DFT results

[r2SCAN+rVV10] Bi2Sn2O5 (P-4m2): V/N = 17.2 Å^3/atom
[r²SCAN] Fe5Co2 (R-3m): V/N = 11.5 Å^3/atom
[r²SCAN] LaIn2 (Imma): V/N = 28.4 Å^3/atom
[r²SCAN] TlPr2MnTe5 (C2/m): V/N = 36.8 Å^3/atom
[r²SCAN] TbH3 (Pm-3n): V/N = 8.9 Å^3/atom
[r2SCAN+U+rVV10] CrSi4O11 (P21): V/N = 16.2 Å^3/atom
[r2SCAN+U] Li8Mn3Sn4O15 (C2/m): V/N = 10.2 Å^3/atom
[r2SCAN+U+rVV10] Fe3Si4O12 (P1): V/N = 11.9 Å^3/atom
[r2SCAN+rVV10] In3Ga2Sb5 (I4/mmm): V/N = 26.7 Å^3/atom
[r²SCAN] La2NiSn6 (Amm2): V/N = 26.7 Å^3/atom
[r2SCAN+U] SrFe4V2O12 (R3m): V/N = 12.7 Å^3/atom
[r²SCAN] Ru8Si7As (Pm-3m): V/N = 12.6 Å^3/atom